Computed values

We ran r2SCAN meta-GGA on one N atom replacing one O atom in a-InGaZnO4 (fourfold O site in the pristine host, with Ga at 1.89 Å, Zn at 2.07 and 2.15 Å, and In at 2.13 Å) (remark: a learned potential made the glass; not checked against measurements, and a related check on crystals missed; a single hole may be bound too weakly; one site in one model) and found that its effective Hubbard correlation energy U of the defect is 0.35 eV.